Simulation summary

* methylated a-SiO2 representing SiOCH, with surface densities of 2.8 nm⁻² for Si-CH3 and 1.4 nm⁻² for OH, tricarbonyl(2,3-dimethylbutadiene)ruthenium adsorbed on a full inhibitor layer of bis(dimethylamino)dimethylsilane (bound by SiMe2(NMe2)2 + H* → SiC4H12N* + C2H7N; 0.7 per nm²), 1.45 nm² periodic slab, gas held at 10 Pa: transition-state theory on optB88-vdW//r2SCAN+rVV10 (remark: not checked against measurements; one patch of a glass that a learned potential made; the slab may have a lower form; with estimated vibrations) log10 of the equilibrium fractional coverage by the intact molecule at 250 °C, ignoring reactions -7.4